[r²SCAN+D3(BJ)] trigonal PoBiBr (P3m1, trigonal): bulk modulus = 24 GPa
[PET-OMat-S (machine-learned potential)] cubic NiW3 (Pm-3n, cubic): bulk modulus = 277 GPa
[optPBE-vdW] monoclinic CaOF (C2/m, monoclinic): bulk modulus = 86 GPa
[r2SCAN] tetragonal Pt9FeV2 (P4/mmm, tetragonal): bulk modulus = 253 GPa
[SevenNet-0+D3(BJ) (machine-learned potential)] trigonal CoZnKH6 (P312, trigonal) (remark: doubtful): bulk modulus = 41 GPa
[LDA+U] KUF6 (R-3) (remark: doubtful): bulk modulus = 26 GPa
[PBEsol] tetragonal RuCo3La2Ge4 (P-4m2, tetragonal): bulk modulus = 123 GPa
[r2SCAN] tetragonal GaFeMo2N (P4/mmm, tetragonal): bulk modulus = 230 GPa
[LC-ωPBE] tetragonal Bi2NiRuTi2 (I-42d, tetragonal): bulk modulus = 168 GPa
[SevenNet-0 (machine-learned potential)] HgZnSTe (R3m): bulk modulus = 45 GPa
[PET-MAD-S 1.6 (machine-learned potential)] trigonal CuRbGeF6 (P312, trigonal): bulk modulus = 32 GPa
[PET-OMat-S (machine-learned potential)] hexagonal WV2CrN4 (P-6m2, hexagonal): bulk modulus = 340 GPa
[r2SCAN] hexagonal Co3Mo2Si (P6_3/mmc, hexagonal), lattice parameters set to Mn2Co3Si values: bulk modulus = 253 GPa
[optPBE-vdW] cubic InPd2Ce (Fm-3m, cubic) (remark: doubtful: the cell is unstable against strain in DFT): bulk modulus = 93 GPa
[PET-OMAD-S (machine-learned potential)] trigonal VTaHfN3 (P3m1, trigonal): bulk modulus = 266 GPa
[MACE-MPA-0 (machine-learned potential)] orthorhombic Pt2YB2 (Fddd, orthorhombic) (remark: doubtful: it relaxed to a cell whose proportions differ from the given one's by over 8%): bulk modulus = 153 GPa
[r2SCAN] orthorhombic NiLa2As (Pnma, orthorhombic): bulk modulus = 63 GPa
[PBEsol] trigonal VTi3C2P2 (P-3m1, trigonal): bulk modulus = 210 GPa
[PET-OMat-S (machine-learned potential)] tetragonal In2Os2LaB (P4/mmm, tetragonal): bulk modulus = 132 GPa
[PBEsol] monoclinic ordered InP0.6As0.4 (C2, monoclinic): bulk modulus = 62 GPa
[PET-MAD-S 1.6 (machine-learned potential)] monoclinic Ag3Au2Sc2 (C2/m, monoclinic): bulk modulus = 93 GPa
[PET-MAD-S 1.6 (machine-learned potential)] triclinic Hg2SnGeBi3P (P1, triclinic): bulk modulus = 33 GPa
[PET-OMat-S (machine-learned potential)] monoclinic Sn3Pd7 (C2/m, monoclinic): bulk modulus = 132 GPa
[MACE-MPA-0 (machine-learned potential)] tetragonal Zn2GePbAs4 (I-42m, tetragonal): bulk modulus = 55 GPa